DFT results

CsF6HgNi (Imma, orthorhombic) by r²SCAN → calculated E_g sampled on the k-grid (possibly larger than the full-zone gap, set to 0 when less than 0.1 eV) 0.80 eV
B2Co5Tm2V (P4/mbm, tetragonal) by GGA-PBE (remark: 4f levels left out) → calculated E_g sampled on the k-grid (possibly larger than the full-zone gap, set to 0 when less than 0.1 eV) 0.00 eV